Computed values

NaCuSe (sodium copper selenide) in P6₃/mmc | PET-OMat-S (machine-learned potential) (remark: without LO-TO splitting) | top zone-centre optical mode: 198 cm^-1
NiAg4Al5 in P4/mmm | GGA-PBEsol | density of electronic states g(E) within roughly 0.2 eV on either side of the Fermi level: 0.322 states/eV per atom
intermetallic Ta₃Cr in Immm | MS-PBEl | density of electronic states g(E) within roughly 0.2 eV on either side of the Fermi level: 0.949 states/eV per atom | average electron speed at the Fermi level: 4.259 10⁵ m/s
In2Al2As3Sb in Amm2 | r²SCAN | computed smallest valence-to-conduction band gap at the same k-point: 0.317 eV
Ga₂AlSb₃ (gallium aluminum antimonide) in Cmc2₁ | r²SCAN (remark: without LO-TO splitting) | top zone-centre optical mode: 310 cm^-1
intermetallic Au₃Li in Pm3̄m, lattice fixed to that of Au₃Cu | HSE | density of electronic states g(E) within roughly 0.2 eV on either side of the Fermi level: 0.293 states/eV per atom | average electron speed at the Fermi level: 8.636 10⁵ m/s
MnBeZn2O4 in I-42m, on the lattice of MgBeZn2O4 | WC | total magnetic moment per atom: 0.6 μ_B/atom
zinc orthostannate in I4̄2m | LMBJ | computed energy band gap: 3.1 eV
BiOI in C2/m | rVV10 | ΔHf: -1.1 eV atom⁻¹
KNa₂P (potassium sodium phosphide) in R3m | r2SCAN50 | computed energy band gap: 2.5 eV
Cd₃Pb₂STe₄ in R3m | GGA-PBEsol (remark: doubtful: two programs disagree under PBEsol) | hole effective mass (harmonic mean over directions): 1.684 mₑ
Ra2AuInO4 in P4/mmm, +1.5% biaxial strain in the (110) plane, other dimensions held | B3PW91 | computed smallest valence-to-conduction band gap at the same k-point: 2.909 eV
intermetallic BaCuSn in P6̄m2, lattice fixed to that of BaAuSn | DFT-LDA | density of electronic states g(E) within roughly 0.2 eV on either side of the Fermi level: 0.489 states/eV per atom | average electron speed at the Fermi level: 4.453 10⁵ m/s
Ta₂WTiC₄ (tantalum tungsten titanium carbide) in Amm2 | BEEF-vdW | density of electronic states g(E) within roughly 0.2 eV on either side of the Fermi level: 0.523 states/eV per atom
InAlSe₂ (indium aluminum selenide) in Cm | GGA-PBEsol | ΔHf: -0.6 eV atom⁻¹
Ga₃InAsSb₃ in Cm, under 1.5 GPa pressure | HISS+SOC | volume: 23 Å³/atom
Hf2GaO in R3m, on the lattice of Ti2GaO | HISS | computed energy band gap: 0.0 eV
SrHfV₂O₈ (strontium hafnium vanadium oxide) in P3̄m1 | MS0 (remark: doubtful: it includes the strain energy of another functional's geometry) | ΔHf: -3.0 eV atom⁻¹
La₄Sn₃Ge (lanthanum tin germanide) in Cm | r²SCAN | average distance d_avg from Sn to the 9 nearest atoms: 3.289 angstrom | average distance d_avg from Ge to the 9 nearest atoms: 3.266 angstrom
V₄C₂PS in P6̄m2 | r²SCAN | density of electronic states g(E) within roughly 0.2 eV on either side of the Fermi level: 0.545 states/eV per atom
Ba₂CoIr₃As₄ (barium cobalt iridium arsenide) in C222 | BLYP | density of electronic states g(E) within roughly 0.4 eV on either side of the Fermi level: 0.598 states/eV per atom | degree of spin polarisation around EF: 8.10 % | largest atomic spin magnetic moment: 0.607 Bohr magnetons
Cd3MgS3Te in R3m | GGA-PBEsol (remark: doubtful) | total (electronic + ionic) dielectric constant: 10
intermetallic MoPd₄ in R3̄m, +0.75% isotropic strain within the (0001) plane | MEAM (force field) | strain energy per atom: 1.348 meV atom⁻¹ | avg. in-plane stress (+ = tension): 1.899 GPa
Na₂ScInCl₆ (sodium scandium indium chloride) in R3 | r2SCAN+SOC | volume: 27 Å³/atom